First-principles data

tetragonal AgGaTe₂ (I4̄2d, No. 122), temperature: 300
functional: Boltzmann equation in PET-MAD, on a structure that the potential relaxed and DFT didn't
share of the lattice thermal conductivity that is tunnelling between modes at 300 K by the Boltzmann equation in a learned potential: 3.44 %
share of the heat-carrying phonons' scattering that is by four-phonon collisions at 300 K by the Boltzmann equation in a learned potential: 22.5 %
free path beyond which half of the heat is carried at 300 K by the Boltzmann equation in a learned potential: 97.0 nm
lattice thermal conductivity along a at 300 K by the Boltzmann equation in a learned potential: 2.38 W/(m K)
lattice thermal conductivity along b at 300 K by the Boltzmann equation in a learned potential: 2.38 W/(m K)
lattice thermal conductivity along c at 300 K by the Boltzmann equation in a learned potential: 2.29 W/(m K)
lab value: thermal conductivity 1 W/(m K) (chalcopyrite, 300 K)

cubic MgS (Fm3̄m, No. 225), temperature: 300
functional: Boltzmann equation in PET-MAD, on a structure that the potential relaxed and DFT didn't
share of the lattice thermal conductivity that is tunnelling between modes at 300 K by the Boltzmann equation in a learned potential: 1.00 %
share of the heat-carrying phonons' scattering that is by four-phonon collisions at 300 K by the Boltzmann equation in a learned potential: 20.3 %
free path beyond which half of the heat is carried at 300 K by the Boltzmann equation in a learned potential: 20.4 nm
lattice thermal conductivity along a at 300 K by the Boltzmann equation in a learned potential: 17.85 W/(m K)
lattice thermal conductivity along b at 300 K by the Boltzmann equation in a learned potential: 17.85 W/(m K)
lattice thermal conductivity along c at 300 K by the Boltzmann equation in a learned potential: 17.85 W/(m K)

Y2O2(O2) (C2/m), temperature: 300, grain: 20
functional: Boltzmann equation in PET-MAD, on a structure that the potential relaxed and DFT didn't
share of the lattice thermal conductivity that is tunnelling between modes at 300 K by the Boltzmann equation in a learned potential: 1.06 %
share of the heat-carrying phonons' scattering that is by four-phonon collisions at 300 K by the Boltzmann equation in a learned potential: 3.2 %
free path beyond which half of the heat is carried at 300 K by the Boltzmann equation in a learned potential: 37.0 nm
lattice thermal conductivity along a at 300 K by the Boltzmann equation in a learned potential: 18.65 W/(m K)
lattice thermal conductivity along b at 300 K by the Boltzmann equation in a learned potential: 18.21 W/(m K)
lattice thermal conductivity along c at 300 K by the Boltzmann equation in a learned potential: 14.58 W/(m K)

orthorhombic MgSiN₂ (Pna2₁, No. 33), temperature: 300
functional: Boltzmann equation in PET-MAD, on a structure that the potential relaxed and DFT didn't
share of the lattice thermal conductivity that is tunnelling between modes at 300 K by the Boltzmann equation in a learned potential: 0.66 %
share of the heat-carrying phonons' scattering that is by four-phonon collisions at 300 K by the Boltzmann equation in a learned potential: 2.2 %
free path beyond which half of the heat is carried at 300 K by the Boltzmann equation in a learned potential: 180.5 nm
lattice thermal conductivity along a at 300 K by the Boltzmann equation in a learned potential: 47.61 W/(m K)
lattice thermal conductivity along b at 300 K by the Boltzmann equation in a learned potential: 51.24 W/(m K)
lattice thermal conductivity along c at 300 K by the Boltzmann equation in a learned potential: 51.47 W/(m K)